First-principles data

- In3NSb2 in I-4m2, #119, cadmium atom occupying an indium lattice site (CdIn) (next to 4 Sb), 1 in every 15 substituted: PBEsol near-Fermi-level density of states (DOS, window half-width ≈ 0.4 eV) 0.323 states/eV per atom
- NaTePO5 in P-1, #2: r²SCAN-L (remark: doubtful) hole eff. mass (directional harmonic avg.) 1.275 m₀
- NiZnLaGe2 in I-4m2, #119, (100)-oriented surface, film thickness 8.3 Å: r²SCAN+rVV10 γ_surf 1.51 J/m2
- Zn4CdS3Te2 in Imm2, #44: HISS+SOC computed E_g (direct) 1.928 eV